Simulation summary

Compound, Symmetry, Method, Remark, Excess enthalpy over a mechanical mixture of Fm-3m YPo and Fm-3m YTe [meV/atom]
Y4PoTe3, Pm-3m, rev-vdW-DF2, doubtful: the cell and its end members may not have kept one structure, 7.561